First-principles data

Crystal	Theory	r(Mg-Br), leaving ligand, reactant geometry [Å]	Wiberg-Mayer bond order to the leaving group (total)	Relaxed force constant of the dissociating bond [N/m]	QTAIM charge of the leaving ligand in the reactant [e]	Unrelaxed electronic dissociation energy [kJ/mol]
gas-phase reaction MgClBr → MgCl + Br	PBE0-D3(BJ)	2.312	0.44	179	-0.83	406